Computed values

| Crystal | Symmetry | Functional | Remark | Electron effective mass [m_e] |
|---|---|---|---|---|
| O6 Si2 Zr1 | #12 | r²SCAN | doubtful | 2.06 |
| Cs3LaLu2S6 | Cm | r²SCAN | doubtful | 0.57 |
| NaBaOH | P4/nmm | r²SCAN | - | 0.54 |
| Ba1 Br1 N1 Sr1 | #166 | PBEsol | - | 0.55 |
| F6 Na2 Pb1 Zn1 | #225 | LAK | - | 0.88 |
| Al6As5N | P31m | PBEsol | - | 0.14 |
| O3 Sb1 Sc1 | #12 | r²SCAN | - | 0.95 |
| Al1 Li1 Se2 | #164 | r²SCAN | - | 0.37 |
| MgGeP2O8 | C2/m | r2SCAN+D3(BJ) | - | 0.58 |
| Cs2 I5 In2 K1 | #12 | LDA | - | 0.67 |
| Al1 Ba1 H1 Sn1 | #156 | mTASK | - | 0.30 |
| Cl6 Hf1 Li2 | #148 | LDA (VWN) | doubtful | 2.60 |